ClHLi<sub>2</sub> (#166) (+3% biaxial strain in the (0001) plane) was studied in vdW-DF-cx, where its electron effective mass equals 0.50 mₑ.

Within DFT-PBEsol, NaCl-type plutonium monobismuthide is found to have a volume per atom of 31.0 Å³ per atom.